Mg2Ge3O8 (space group P63mc), temperature: 300 / r²SCAN / highest principal lattice thermal conductivity (LTC) at 300 K from an r2SCAN phonon BTE calculation 15.52 W m-1 K-1 / average lattice thermal conductivity κL at 300 K without isotope scattering (Boltzmann transport equation, r2SCAN) 13.78 W m-1 K-1 / four-phonon contribution to the total scattering rate of heat-carrying phonons at 300 K (BTE, r2SCAN) 2.0 % / r2SCAN BTE mean free path Λ50 at 50% thermal conductivity accumulation at 300 K 60.7 nm / κ_lat along the a axis at 300 K from the phonon Boltzmann equation in r2SCAN 15.52 W m-1 K-1 / BTE-calculated b-direction phonon thermal conductivity κph at 300 K in r2SCAN 15.52 W m-1 K-1
Ag2ZnSnTeS3 (space group Cm) / r²SCAN / highest principal lattice thermal conductivity (LTC) at 300 K from an r2SCAN phonon BTE calculation 1.12 W m-1 K-1
Ag2In2SiSe6 (space group Cc) / r²SCAN+rVV10 / highest principal lattice thermal conductivity (LTC) at 300 K from an r2SCAN phonon BTE calculation 0.69 W m-1 K-1
ordered AlSb0.5As0.5 (space group #122), temperature: 300 / r²SCAN / highest principal lattice thermal conductivity (LTC) at 300 K from an r2SCAN phonon BTE calculation 44.94 W m-1 K-1 / average lattice thermal conductivity κL at 300 K without isotope scattering (Boltzmann transport equation, r2SCAN) 44.58 W m-1 K-1 / four-phonon contribution to the total scattering rate of heat-carrying phonons at 300 K (BTE, r2SCAN) 15.1 % / r2SCAN BTE mean free path Λ50 at 50% thermal conductivity accumulation at 300 K 391.0 nm / κ_lat along the a axis at 300 K from the phonon Boltzmann equation in r2SCAN 44.94 W m-1 K-1 / BTE-calculated b-direction phonon thermal conductivity κph at 300 K in r2SCAN 44.94 W m-1 K-1
ordered Cd0.75Zn0.25S (space group #121), temperature: 300 / r²SCAN+rVV10 / highest principal lattice thermal conductivity (LTC) at 300 K from an r2SCAN phonon BTE calculation 8.42 W m-1 K-1 / average lattice thermal conductivity κL at 300 K without isotope scattering (Boltzmann transport equation, r2SCAN) 8.42 W m-1 K-1 / four-phonon contribution to the total scattering rate of heat-carrying phonons at 300 K (BTE, r2SCAN) 27.4 % / r2SCAN BTE mean free path Λ50 at 50% thermal conductivity accumulation at 300 K 122.4 nm / κ_lat along the a axis at 300 K from the phonon Boltzmann equation in r2SCAN 8.42 W m-1 K-1 / BTE-calculated b-direction phonon thermal conductivity κph at 300 K in r2SCAN 8.42 W m-1 K-1
AgZnGaTe3 (space group C2221), temperature: 300, grain: 20 / r²SCAN+rVV10 / highest principal lattice thermal conductivity (LTC) at 300 K from an r2SCAN phonon BTE calculation 2.87 W m-1 K-1 / average lattice thermal conductivity κL at 300 K without isotope scattering (Boltzmann transport equation, r2SCAN) 2.64 W m-1 K-1 / four-phonon contribution to the total scattering rate of heat-carrying phonons at 300 K (BTE, r2SCAN) 22.1 % / r2SCAN BTE mean free path Λ50 at 50% thermal conductivity accumulation at 300 K 72.5 nm / κ_lat along the a axis at 300 K from the phonon Boltzmann equation in r2SCAN 2.87 W m-1 K-1 / BTE-calculated b-direction phonon thermal conductivity κph at 300 K in r2SCAN 2.16 W m-1 K-1
SrBiO3 (space group #146) / r²SCAN / highest principal lattice thermal conductivity (LTC) at 300 K from an r2SCAN phonon BTE calculation 2.49 W m-1 K-1
MgHg2CdTe4 (space group I-4), temperature: 300 / r²SCAN / highest principal lattice thermal conductivity (LTC) at 300 K from an r2SCAN phonon BTE calculation 0.76 W m-1 K-1 / average lattice thermal conductivity κL at 300 K without isotope scattering (Boltzmann transport equation, r2SCAN) 0.71 W m-1 K-1 / four-phonon contribution to the total scattering rate of heat-carrying phonons at 300 K (BTE, r2SCAN) 33.6 % / r2SCAN BTE mean free path Λ50 at 50% thermal conductivity accumulation at 300 K 50.7 nm / κ_lat along the a axis at 300 K from the phonon Boltzmann equation in r2SCAN 0.69 W m-1 K-1 / BTE-calculated b-direction phonon thermal conductivity κph at 300 K in r2SCAN 0.69 W m-1 K-1